r²SCAN gives tetragonal DyNi10Si2 (P4/nmm, no. 129) an absorptive part of the interband relative permittivity at 0.5 eV of 93, an absorptive part of the interband relative permittivity at 0.75 eV of 67, an absorptive part of the interband relative permittivity at 1 eV of 46, an absorptive part of the interband relative permittivity at 1.25 eV of 35, an absorptive part of the interband relative permittivity at 1.5 eV of 29 and an absorptive part of the interband relative permittivity at 2 eV of 23. r²SCAN predicts that hexagonal MgPd6Si4 (P-6m2, no. 187) has an absorptive part of the interband relative permittivity at 0.5 eV of 49, an absorptive part of the interband relative permittivity at 0.75 eV of 40, an absorptive part of the interband relative permittivity at 1 eV of 37, an absorptive part of the interband relative permittivity at 1.25 eV of 34, an absorptive part of the interband relative permittivity at 1.5 eV of 24 and an absorptive part of the interband relative permittivity at 2 eV of 14. r²SCAN predicts that orthorhombic ZrGe3 (Cmcm, no. 63) has an absorptive part of the interband relative permittivity at 3 eV of 21 and an absorptive part of the interband relative permittivity at 5 eV of 13. r²SCAN gives tetragonal WNi2Cu (P4/mmm, no. 123) an absorptive part of the interband relative permittivity at 0.5 eV of 74, an absorptive part of the interband relative permittivity at 0.75 eV of 62, an absorptive part of the interband relative permittivity at 1 eV of 48, an absorptive part of the interband relative permittivity at 1.25 eV of 48, an absorptive part of the interband relative permittivity at 1.5 eV of 36 and an absorptive part of the interband relative permittivity at 2 eV of 22. r²SCAN gives tetragonal Sc2NiAu (P4/mmm, no. 123) an absorptive part of the interband relative permittivity at 0.5 eV of 17, an absorptive part of the interband relative permittivity at 0.75 eV of 11, an absorptive part of the interband relative permittivity at 1 eV of 7.6, an absorptive part of the interband relative permittivity at 1.25 eV of 4.7, an absorptive part of the interband relative permittivity at 1.5 eV of 4.1 and an absorptive part of the interband relative permittivity at 2 eV of 6.0. r²SCAN gives ScZrGe2 (Amm2) an absorptive part of the interband relative permittivity at 0.5 eV of 29, an absorptive part of the interband relative permittivity at 0.75 eV of 25, an absorptive part of the interband relative permittivity at 1 eV of 24, an absorptive part of the interband relative permittivity at 1.25 eV of 25, an absorptive part of the interband relative permittivity at 1.5 eV of 20 and an absorptive part of the interband relative permittivity at 2 eV of 18. r²SCAN predicts that Sc2CoZn (Cmcm) has an absorptive part of the interband relative permittivity at 3 eV of 13 and an absorptive part of the interband relative permittivity at 5 eV of 6.8. r²SCAN gives tetragonal La3Fe2Si2N3 (I4/mmm, no. 139) an absorptive part of the interband relative permittivity at 3 eV of 9.0 and an absorptive part of the interband relative permittivity at 5 eV of 6.0. r²SCAN predicts that tetragonal Ba2Pd4SnGe3 (P-4m2, no. 115) has an absorptive part of the interband relative permittivity at 3 eV of 5.4 and an absorptive part of the interband relative permittivity at 5 eV of 7.8. r²SCAN gives orthorhombic Ca2Rh3Al9 (Cmcm, no. 63) an absorptive part of the interband relative permittivity at 0.5 eV of 75, an absorptive part of the interband relative permittivity at 0.75 eV of 47, an absorptive part of the interband relative permittivity at 1 eV of 28, an absorptive part of the interband relative permittivity at 1.25 eV of 15, an absorptive part of the interband relative permittivity at 1.5 eV of 9.6 and an absorptive part of the interband relative permittivity at 2 eV of 11. r²SCAN predicts that orthorhombic Nb4Mo11B20 (Immm, no. 71) has an absorptive part of the interband relative permittivity at 0.5 eV of 86, an absorptive part of the interband relative permittivity at 0.75 eV of 77, an absorptive part of the interband relative permittivity at 1 eV of 58, an absorptive part of the interband relative permittivity at 1.25 eV of 45, an absorptive part of the interband relative permittivity at 1.5 eV of 37 and an absorptive part of the interband relative permittivity at 2 eV of 20. r²SCAN gives orthorhombic CaYPtAu (Amm2, no. 38) an absorptive part of the interband relative permittivity at 0.5 eV of 42, an absorptive part of the interband relative permittivity at 0.75 eV of 44, an absorptive part of the interband relative permittivity at 1 eV of 32, an absorptive part of the interband relative permittivity at 1.25 eV of 27, an absorptive part of the interband relative permittivity at 1.5 eV of 16 and an absorptive part of the interband relative permittivity at 2 eV of 8.8. r²SCAN predicts that tetragonal ZrMo2Al4 (I4/mmm, no. 139) has an absorptive part of the interband relative permittivity at 0.5 eV of 80, an absorptive part of the interband relative permittivity at 0.75 eV of 54, an absorptive part of the interband relative permittivity at 1 eV of 35, an absorptive part of the interband relative permittivity at 1.25 eV of 32, an absorptive part of the interband relative permittivity at 1.5 eV of 26 and an absorptive part of the interband relative permittivity at 2 eV of 17. r²SCAN predicts that tetragonal ZrAl2Ge (I4/mmm, no. 139) has an absorptive part of the interband relative permittivity at 0.5 eV of 8.5, an absorptive part of the interband relative permittivity at 0.75 eV of 7.6, an absorptive part of the interband relative permittivity at 1 eV of 43, an absorptive part of the interband relative permittivity at 1.25 eV of 33, an absorptive part of the interband relative permittivity at 1.5 eV of 28 and an absorptive part of the interband relative permittivity at 2 eV of 33. r²SCAN predicts that cubic TaWCrMn (F-43m, no. 216) has an absorptive part of the interband relative permittivity at 3 eV of 25 and an absorptive part of the interband relative permittivity at 5 eV of 17. r²SCAN gives tetragonal Sc3MgAl2 (P4/mmm, no. 123) an absorptive part of the interband relative permittivity at 3 eV of 10 and an absorptive part of the interband relative permittivity at 5 eV of 6.7. r²SCAN predicts that tetragonal TaCo2Rh (P4/mmm, no. 123) has an absorptive part of the interband relative permittivity at 3 eV of 29 and an absorptive part of the interband relative permittivity at 5 eV of 11. r2SCAN+rVV10 gives monoclinic La6Ge3TeS2 (C2/m, no. 12) an absorptive part of the interband relative permittivity at 0.5 eV of 21, an absorptive part of the interband relative permittivity at 0.75 eV of 16, an absorptive part of the interband relative permittivity at 1 eV of 14, an absorptive part of the interband relative permittivity at 1.25 eV of 12, an absorptive part of the interband relative permittivity at 1.5 eV of 11 and an absorptive part of the interband relative permittivity at 2 eV of 7.7. r²SCAN gives tetragonal ZrPd6Zn (P4/mmm, no. 123) an absorptive part of the interband relative permittivity at 0.5 eV of 26, an absorptive part of the interband relative permittivity at 0.75 eV of 22, an absorptive part of the interband relative permittivity at 1 eV of 29, an absorptive part of the interband relative permittivity at 1.25 eV of 27, an absorptive part of the interband relative permittivity at 1.5 eV of 24 and an absorptive part of the interband relative permittivity at 2 eV of 34. r²SCAN gives tetragonal SrY4Zn5 (P4/mmm, no. 123) an absorptive part of the interband relative permittivity at 3 eV of 12 and an absorptive part of the interband relative permittivity at 5 eV of 4.3. r²SCAN predicts that Pt3Ga2Bi (Cmcm) has an absorptive part of the interband relative permittivity at 0.5 eV of 127, an absorptive part of the interband relative permittivity at 0.75 eV of 73, an absorptive part of the interband relative permittivity at 1 eV of 44, an absorptive part of the interband relative permittivity at 1.25 eV of 32, an absorptive part of the interband relative permittivity at 1.5 eV of 21 and an absorptive part of the interband relative permittivity at 2 eV of 15. r2SCAN+rVV10 predicts that SrIn2Bi2 (Cmcm) has an absorptive part of the interband relative permittivity at 0.5 eV of 75, an absorptive part of the interband relative permittivity at 0.75 eV of 52, an absorptive part of the interband relative permittivity at 1 eV of 41, an absorptive part of the interband relative permittivity at 1.25 eV of 23, an absorptive part of the interband relative permittivity at 1.5 eV of 20 and an absorptive part of the interband relative permittivity at 2 eV of 25. r²SCAN gives cubic CaSn7 (Fm-3m, no. 225) an absorptive part of the interband relative permittivity at 3 eV of 6.7 and an absorptive part of the interband relative permittivity at 5 eV of 2.9. r²SCAN predicts that triclinic Ag4Ga2Al (P-1, no. 2) has an absorptive part of the interband relative permittivity at 3 eV of 9.0 and an absorptive part of the interband relative permittivity at 5 eV of 3.7.